Calculated properties

crystal, case, functional, remark, S–O bond length [angstrom], d_min(S_ads–O_surf) [angstrom], longest S–O bond length to the surface [angstrom], height h above the top non-H atom of the adsorbate-free slab [angstrom]
hydroxylated m-ZrO₂(1̄11) at a bridging OH coverage of 4.5 nm⁻², "S atom (in OS; bonded to O, and to 2 O of the surface) of reacted SOCl2 (split into OS (on O and Zr), HCl (with H from the slab, on Zr) and Cl (on Zr)), surface concentration Γ = 0.75 nm⁻²", r²SCAN+rVV10, other products may be lower, 1.50, 1.56, 1.63, 0.8